Computed values

Formula  Case  Method  Remark  net Bader charge of the adsorbate [e]  Adsorption-induced work function change [eV]  Largest harmonic frequency of the adsorbed species [cm-1]
Zn(C2H5)2 on C2H5/Rh(111) at a precoverage of 5.0 C2H5/nm²  periodic surface cell of 1.01 square nanometres  rev-vdW-DF2  an adsorbed state may be short-lived; only a state on top of the layer, and a chemisorbed one may have been missed  0.00  0.09  2991